According to r2SCAN+D3(BJ), a neutral selenium monovacancy (site 5 of 5) in TiSn4Se10 (space group P-3m1) (supercell size: 45 atoms, reference: pure elements) has an energy of formation of 1.52 eV.

According to BEEF-vdW, neutral antisite nickel on the copper sublattice (next to 6 Cu and 6 Ni) in Ni2Cu7 (space group P-31m) (periodic cell with 27 atoms) has a density of states within about 0.4 eV of the Fermi energy of 0.599 states/eV per atom.

According to SOGGA, a neutral zirconium monovacancy in K2ZrTaO6 (space group Fm-3m) (supercell size: 40 atoms, reference: pure elements) (remark: doubtful: it includes the strain energy of another functional's geometry) has an energy of formation of 17.64 eV.

According to GGA-PBEsol, Mo2Mn3Co (space group R-3m) has a cell volume per atom of 11.9 Å³ per atom.

According to r²SCAN, Ba4GeTeIBr (space group P2/m) has a formation energy per atom of -1.72 eV/atom.

According to LDA, a sheet of WMoSe2Te2 (space group Cm) (2 layers) has a computed electronic band gap of 1.08 eV.

According to GGA-PBEsol, the (001) face of Ti2RhS4 (space group C2/m) (film thickness 10.4 Å) has a surface energy per unit area of 1.65 J/m^2.

According to rVV10, a sheet of NiS6F2 (space group C2/m) (2 ML) (remark: not the ground state) has a CBM depth below vacuum of 5.24 eV.

At the GGA-PBEsol level, Hf3Rh2In3 (space group P-62m) shows a density of states within about 0.4 eV of the Fermi energy of 0.461 states/eV per atom.

According to vdW-DF, the (001) face of LiInSi2O6 pyroxene (film thickness 10.1 Å) (remark: doubtful: it includes the strain energy of another functional's geometry) has a surface energy per unit area of 1.37 J/m^2.

At the BEEF-vdW level, a sheet of ZnBi2F12 (space group P-1) (1-layer) shows a CBM depth below vacuum of 8.24 eV.

According to r²SCAN, titanium at the gallium position in 2H-gallium phosphide (sublattice concentration 1/18) has a total spin magnetic moment of the cell of 1 Bohr magnetons and a largest local magnetic moment (spin contribution) of 0.737 Bohr magnetons.